Relaxed structures from a DFT study of the reaction OMe* → O* + CH3* (ligand's decomposition on a metal; following MeOH → OMe* + H) on bare Pt(111)

They can include metastable forms and reference structures, such as a clean host or a free molecule. Learned potentials proposed many of the starting structures, and made any amorphous part.

A slab (CH3OPt64), relaxed in r2SCAN+rVV10 with the first 32 atoms held:
69
Lattice="11.1024 0 0 -5.5512 9.615 0 0 0 22.5" pbc="T T F"
Pt 0 1.603 6
Pt 2.776 1.603 6
Pt 5.551 1.603 6
Pt 8.327 1.603 6
Pt -1.388 4.006 6
Pt 1.388 4.006 6
Pt 4.163 4.006 6
Pt 6.939 4.006 6
Pt -2.776 6.41 6
Pt 0 6.41 6
Pt 2.776 6.41 6
Pt 5.551 6.41 6
Pt -4.163 8.814 6
Pt -1.388 8.814 6
Pt 1.388 8.814 6
Pt 4.163 8.814 6
Pt 1.388 0.801 8.266
Pt 4.163 0.801 8.266
Pt 6.939 0.801 8.266
Pt 9.715 0.801 8.266
Pt 0 3.205 8.266
Pt 2.776 3.205 8.266
Pt 5.551 3.205 8.266
Pt 8.327 3.205 8.266
Pt -1.388 5.609 8.266
Pt 1.388 5.609 8.266
Pt 4.163 5.609 8.266
Pt 6.939 5.609 8.266
Pt -2.776 8.012 8.266
Pt 0 8.012 8.266
Pt 2.776 8.012 8.266
Pt 5.551 8.012 8.266
Pt 5.539 0.007 10.496
Pt 8.315 0.002 10.491
Pt 1.386 2.405 10.505
Pt 4.161 2.418 10.504
Pt 6.924 2.438 10.531
Pt 9.705 2.403 10.499
Pt -0.004 4.816 10.499
Pt 2.778 4.814 10.501
Pt 8.317 4.813 10.521
Pt -1.425 7.207 10.531
Pt 1.38 7.221 10.491
Pt 4.187 7.197 10.546
Pt -2.789 9.61 10.505
Pt 5.547 9.61 10.501
Pt 5.554 4.842 10.583
Pt 6.911 7.192 10.582
Pt -0.006 1.608 12.787
Pt 2.761 1.611 12.789
Pt 5.522 1.58 12.795
Pt 8.327 1.579 12.786
Pt 6.943 3.878 12.823
Pt -1.352 3.986 12.765
Pt 1.381 4.01 12.787
Pt 4.132 4.008 12.782
Pt 0.021 6.422 12.785
Pt 2.709 6.437 12.768
Pt -2.663 6.471 12.823
Pt -4.18 8.841 12.783
Pt 1.363 8.828 12.798
Pt -1.382 8.851 12.795
Pt 4.108 8.86 12.768
Pt 5.35 6.527 13.17
O 7.026 5.558 13.907
C 4.956 6.756 15.179
H 4.038 7.318 15.333
H 4.878 5.747 15.582
H 5.818 7.281 15.59

A slab (CH3OPt64), relaxed in r2SCAN+rVV10 with the first 32 atoms held:
69
Lattice="11.1024 0 0 -5.5512 9.615 0 0 0 22.5" pbc="T T F"
Pt 0 1.603 6
Pt 2.776 1.603 6
Pt 5.551 1.603 6
Pt 8.327 1.603 6
Pt -1.388 4.006 6
Pt 1.388 4.006 6
Pt 4.163 4.006 6
Pt 6.939 4.006 6
Pt -2.776 6.41 6
Pt 0 6.41 6
Pt 2.776 6.41 6
Pt 5.551 6.41 6
Pt -4.163 8.814 6
Pt -1.388 8.814 6
Pt 1.388 8.814 6
Pt 4.163 8.814 6
Pt 1.388 0.801 8.266
Pt 4.163 0.801 8.266
Pt 6.939 0.801 8.266
Pt 9.715 0.801 8.266
Pt 0 3.205 8.266
Pt 2.776 3.205 8.266
Pt 5.551 3.205 8.266
Pt 8.327 3.205 8.266
Pt -1.388 5.609 8.266
Pt 1.388 5.609 8.266
Pt 4.163 5.609 8.266
Pt 6.939 5.609 8.266
Pt -2.776 8.012 8.266
Pt 0 8.012 8.266
Pt 2.776 8.012 8.266
Pt 5.551 8.012 8.266
Pt 5.539 0.007 10.496
Pt 8.315 0.002 10.491
Pt 1.385 2.405 10.505
Pt 4.16 2.417 10.505
Pt 6.923 2.437 10.531
Pt 9.705 2.403 10.499
Pt -0.005 4.816 10.499
Pt 2.777 4.813 10.5
Pt 8.316 4.813 10.52
Pt -1.425 7.207 10.531
Pt 1.379 7.221 10.49
Pt 4.187 7.197 10.546
Pt -2.79 9.61 10.504
Pt 5.546 9.61 10.501
Pt 5.554 4.841 10.582
Pt 6.91 7.191 10.581
Pt -0.008 1.607 12.786
Pt 2.76 1.609 12.79
Pt 5.521 1.578 12.795
Pt 8.326 1.578 12.786
Pt 6.941 3.877 12.824
Pt -1.354 3.986 12.765
Pt 1.378 4.008 12.786
Pt 4.13 4.006 12.781
Pt 0.019 6.421 12.787
Pt 2.705 6.435 12.767
Pt -2.664 6.47 12.821
Pt -4.182 8.839 12.782
Pt -1.383 8.849 12.794
Pt 1.363 8.827 12.799
Pt 4.106 8.858 12.769
Pt 5.349 6.522 13.166
O 7.026 5.558 13.906
C 4.947 6.744 15.174
H 3.969 7.195 15.325
H 4.993 5.741 15.595
H 5.741 7.377 15.568

A slab (CH3OPt64), relaxed in r2SCAN+rVV10 with the first 32 atoms held:
69
Lattice="11.1024 0 0 -5.5512 9.615 0 0 0 22.5" pbc="T T F"
Pt 0 1.603 6
Pt 2.776 1.603 6
Pt 5.551 1.603 6
Pt 8.327 1.603 6
Pt -1.388 4.006 6
Pt 1.388 4.006 6
Pt 4.163 4.006 6
Pt 6.939 4.006 6
Pt -2.776 6.41 6
Pt 0 6.41 6
Pt 2.776 6.41 6
Pt 5.551 6.41 6
Pt -4.163 8.814 6
Pt -1.388 8.814 6
Pt 1.388 8.814 6
Pt 4.163 8.814 6
Pt 1.388 0.801 8.266
Pt 4.163 0.801 8.266
Pt 6.939 0.801 8.266
Pt 9.715 0.801 8.266
Pt 0 3.205 8.266
Pt 2.776 3.205 8.266
Pt 5.551 3.205 8.266
Pt 8.327 3.205 8.266
Pt -1.388 5.609 8.266
Pt 1.388 5.609 8.266
Pt 4.163 5.609 8.266
Pt 6.939 5.609 8.266
Pt -2.776 8.012 8.266
Pt 0 8.012 8.266
Pt 2.776 8.012 8.266
Pt 5.551 8.012 8.266
Pt 1.387 2.401 10.505
Pt 4.17 2.403 10.501
Pt 6.939 2.433 10.546
Pt 9.707 2.403 10.501
Pt -0.012 4.798 10.505
Pt 2.787 4.798 10.505
Pt -1.41 7.181 10.53
Pt 1.388 7.197 10.495
Pt 4.185 7.182 10.531
Pt 6.939 7.2 10.52
Pt -2.771 9.608 10.499
Pt 0.004 9.604 10.49
Pt 2.771 9.605 10.491
Pt 5.546 9.608 10.499
Pt 5.583 4.793 10.584
Pt 8.294 4.793 10.584
Pt 5.54 1.532 12.766
Pt 8.336 1.532 12.769
Pt 0 1.596 12.786
Pt 2.773 1.595 12.786
Pt -1.376 3.979 12.784
Pt 1.387 3.991 12.789
Pt 4.149 3.979 12.785
Pt 0.034 6.397 12.794
Pt 2.741 6.397 12.794
Pt -2.667 6.478 12.822
Pt 5.442 6.478 12.822
Pt -1.368 8.826 12.785
Pt 1.387 8.786 12.797
Pt 4.142 8.827 12.785
Pt -4.164 8.855 12.765
Pt 6.937 3.772 13.192
O 6.939 5.712 13.907
C 6.932 3.268 15.189
H 6.176 2.506 15.37
H 7.924 2.898 15.446
H 6.703 4.194 15.713

A slab (CH3OPt64), relaxed in r2SCAN+rVV10 with the first 32 atoms held:
69
Lattice="11.1024 0 0 -5.5512 9.615 0 0 0 22.5" pbc="T T F"
Pt 0 1.602 6
Pt 2.776 1.602 6
Pt 5.551 1.602 6
Pt 8.327 1.602 6
Pt -1.388 4.006 6
Pt 1.388 4.006 6
Pt 4.163 4.006 6
Pt 6.939 4.006 6
Pt -2.776 6.41 6
Pt 0 6.41 6
Pt 2.776 6.41 6
Pt 5.551 6.41 6
Pt -4.163 8.814 6
Pt -1.388 8.814 6
Pt 1.388 8.814 6
Pt 4.163 8.814 6
Pt 1.388 0.801 8.266
Pt 4.163 0.801 8.266
Pt 6.939 0.801 8.266
Pt 9.715 0.801 8.266
Pt 0 3.205 8.266
Pt 2.776 3.205 8.266
Pt 5.551 3.205 8.266
Pt 8.327 3.205 8.266
Pt -1.388 5.609 8.266
Pt 1.388 5.609 8.266
Pt 4.163 5.609 8.266
Pt 6.939 5.609 8.266
Pt -2.776 8.012 8.266
Pt 0 8.012 8.266
Pt 2.776 8.012 8.266
Pt 5.551 8.012 8.266
Pt 5.562 0.002 10.49
Pt 8.338 0.007 10.495
Pt -1.386 2.417 10.504
Pt 1.389 2.405 10.504
Pt 4.172 2.403 10.498
Pt 6.953 2.437 10.53
Pt -0.003 4.813 10.5
Pt 2.779 4.816 10.498
Pt 5.561 4.813 10.52
Pt -1.412 7.197 10.545
Pt 1.395 7.22 10.491
Pt 4.199 7.207 10.531
Pt -5.539 9.61 10.504
Pt -2.772 9.61 10.5
Pt -2.779 4.842 10.582
Pt -4.136 7.191 10.582
Pt 0.012 1.61 12.788
Pt 2.78 1.607 12.785
Pt 5.55 1.578 12.785
Pt 8.354 1.579 12.793
Pt 6.934 3.878 12.822
Pt -1.357 4.006 12.781
Pt 1.394 4.009 12.785
Pt 4.127 3.986 12.765
Pt 0.066 6.435 12.767
Pt 2.754 6.421 12.786
Pt 5.438 6.47 12.822
Pt -4.148 8.841 12.781
Pt 1.411 8.827 12.797
Pt 4.156 8.85 12.794
Pt -1.333 8.859 12.767
Pt -2.576 6.525 13.167
O 6.849 5.557 13.908
C -2.181 6.753 15.175
H -1.243 7.282 15.329
H -2.142 5.745 15.584
H -3.024 7.313 15.58
